Computed values

r²SCAN-D4//ωB97X-D3(BJ) predicts that the gas-phase dissociative electron attachment e⁻ + 4-ClC6H4NH2 → C6H5ClN⁻ (SMILES [NH]c1ccc(Cl)cc1) + H (parent molecule: 4-chloroaniline) (remark: not checked against measurements) has a thermochemical threshold at 0 K of 1.94 eV.

RPBE//rev-vdW-DF2 predicts that the (101̄3) surface of VSi₂ (P6₂22) (outer planes as cut: Si2/Si/V2/Si at depths of 0.0/0.3/0.6/1.0 Å) (remark: not checked against measurements) has a work function Φ of 4.70 eV. In the lab, VSi2 (P6222) shows a work function of 3.2 eV (298 K).

detailed balance with unit sticking on RPBE//rev-vdW-DF2 predicts that HCN adsorbed on Si-terminated C54-TiSi2(111) (remark: the same calculation in rev-vdW-DF2 missed its lab check on binding energies) has a log10 k_des(200 °C) in s⁻¹ of 9.9, a log10 k_des(300 °C) in s⁻¹ of 11.2 and a log10 k_des(400 °C) in s⁻¹ of 12.1.

HSEsol gives a Pb substitutional on Hf in m-HfO₂ (most stable configuration of each charge state) (remark: not checked against measurements) a relaxation volume in charge state -2 with the Fermi level at the valence band maximum of 18.1 Å^3, a charge-state -2 relaxation volume, Fermi level pinned to the conduction band edge of 14.5 Å^3, a gradient of formation energy against tensile biaxial strain, (001) plane, charge -2, p-type limit (EF at VBM) of -334 meV/% and a dE_f/dε (uniaxial stress ∥ [100], tensile ε > 0, q = -2, EF = E_VBM) of -183 meV/%.

PBE0-D3(BJ) gives the gas-phase reaction SiCl4(OH2) → SiCl4 + H2O (remark: not checked against measurements; a ligand is only loosely held) a BDE at 298 K of 3.4 kJ mol⁻¹ and a ΔS_rxn at 298 K and 1 bar of 76 J/(mol K).

PBE0-D3(BJ) gives the gas-phase reaction SiMe3(NH2) → SiMe2(NH2) + Me a BDE at 298 K of 367.3 kJ mol⁻¹ and a ΔS_rxn at 298 K and 1 bar of 161 J/(mol K).

r²SCAN+rVV10 predicts that a free-standing Hf₀.₅Zr₀.₅O₂ slab (parent phase: antipolar orthorhombic Pbca, orientation: (210), cation layers: 7) (Miller indices referred to a 10.0 × 5.2 × 5.1 Å cell, alternating Hf and Zr planes, clean surface) (remark: the same calculation in HSE06 missed its lab check; the k-mesh can miss a band edge) has a bulk-referenced IP of the surface with the higher vacuum energy of 6.51 eV and an ionization energy from the bulk VBM at the surface with the lower vacuum level of 6.27 eV.

r²SCAN+rVV10 gives Zr(NEtMe)4 adsorbed on α-cristobalite SiO2(101) with 4.9 single silanols per nm² (coverage 0.61 per nm², reacted: ZrC12H34N4 (with H2 from the surface, on O)) (remark: this method missed its lab check; other products may be lower) a reactive adsorption energy E_ads vs. gas-phase adsorbate (more negative = stronger binding) of -2.93 eV.

HSE06 (relaxed in HSE06) predicts that one added water molecule (whole or as two hydroxyls) in amorphous In-Ga oxide (In:Ga = 1:2) (void-adjacent site average) (remark: a learned potential made the glass; not checked against measurements, and a related check on crystals missed) has an E_2OH − E_molecule of -0.80 eV.

PBE0-D4//rev-vdW-DF2 gives solid Ni(C12H28NP2Te)2 (C12H28NP2Te has SMILES CC(C)P(N=P([Te-])(C(C)C)C(C)C)C(C)C) (molecular crystal, space group P1̄, Z = 1 in the primitive cell) (remark: the same calculation in rev-vdW-DF2 missed its lab check on differences between like compounds; melting and decomposition are ignored; this method overstates metal-organics' vapor pressures, on average over tenfold) a decadic logarithm of the saturation pressure p_sat in Pa at 25 °C of -8.1, a decadic logarithm of the saturation pressure p_sat in Pa at 225 °C of 3.5, a decadic logarithm of the saturation pressure p_sat in Pa at 275 °C of 5.0, a decadic logarithm of the saturation pressure p_sat in Pa at 325 °C of 6.3 and a solid–vapour equilibrium temperature at 1 Torr of 462 K.

rev-vdW-DF2 predicts that CH₃CHCH₂ surface species on an MoSi₂(112) slab (tetragonal, Si-terminated) (remark: this method missed its lab check on binding energies) has a ΔG of adsorption at 200 °C and a pressure of 10 Pa, harmonic adsorbate model of 0.10 eV, a ΔG of adsorption at 300 °C and a pressure of 10 Pa, harmonic adsorbate model of 0.37 eV and a ΔG of adsorption at 400 °C and a pressure of 10 Pa, harmonic adsorbate model of 0.65 eV.

CCSD(T)//PBE0-D3(BJ) gives the gas-phase reaction MoF5Cl → MoF5 + Cl a BDE at 298 K of 188.2 kJ mol⁻¹.

DD-PBE0 gives interstitial O in amorphous In-Zn oxide (In:Zn = 1:1) (at a site where it rests at charge 0 as a peroxide ion, with O bonded to Zn at 2.02 Å, In at 2.24 Å, and O bonded to In at 2.19 Å, In at 2.32 Å) (remark: a learned potential made the glass; not checked against measurements, and a related check on crystals missed; a single hole may be bound too weakly; one site in one model; includes a lasting rearrangement of the glass) a (0/1−) charge transition level below the CBM of 0.04 eV, a (1−/2−) charge transition level below the CBM of 1.31 eV, a (0/1−) charge transition level above the VBM of 2.52 eV and a (1−/2−) charge transition level above the VBM of 1.24 eV.

optB88-vdW//rev-vdW-DF2 gives SiC on Rh(111) (remark: the same calculation in rev-vdW-DF2 missed its lab check) a formation energy referenced to gas-phase CH₄, SiH₄ and H₂ of 0.55 eV.

PBEsol ΔSCF on HSE06 geometries gives an In atom (bonded to 3 O at 2.08 to 2.29 Å and 2 As at 2.64 to 2.76 Å; 0.3 Å into the In0.5Ga0.5As from the interface) in a stack of Al2O3 on cation-terminated In0.5Ga0.5As(001) (remark: atoms' shifts narrowly missed their lab check; one small model of the interface; the alloy is an ordered stand-in) a ΔBE(In 3d) vs. the In₀.₅Ga₀.₅As interior mean of -0.06 eV, an initial-state In 3d binding-energy shift with respect to the average line position in the In₀.₅Ga₀.₅As interior of -0.53 eV and a final-state part of the In 3d CLS (vs. In₀.₅Ga₀.₅As interior mean) of 0.47 eV.

r²SCAN-D4//ωB97X-D3(BJ) predicts that the reactant complex of the gas-phase ligand exchange Ni(CH2CHCH2)Cp + AlH3 → NiHCp + AlH2(CH2CHCH2) (multiplicity: singlet) (remark: not checked against measurements) has a ΔH(298 K) relative to separated reactants of -87.5 kJ mol⁻¹.